crystal & symmetry & theory & electric field gradient V$_{zz}$ at Sr [×10²¹ V/m²] & η of the EFG at Sr & Sr NQCC (absolute value) [MHz] & highest NQR transition frequency for Sr [MHz] & electric field gradient V$_{zz}$ at Cd [×10²¹ V/m²] & η of the EFG at Cd \\
\hline
Sr2CdRuO6 & C2/m & r²SCAN & -4.46 & 0.66 & 32.9 & 5.29 & -2.52 & 0.09 \\